Computed values

Formula; System; Functional; Remark; Harmonic vibrational frequency [cm^-1]
otherwise H-covered Si(001)-2×1; gain peak (mostly the Ge-H stretch of GeH bonded to Ge and two Si) in the infrared difference spectrum (after less before, reacting groups only, field normal to the surface, 20 cm-1 line width) of the step SnH4(g) → SnH3* + H* (at the two atoms of one dimer (bare Ge and bare Ge)), 2.4 nm² cell; r²SCAN+rVV10; the product may have lower forms; 2068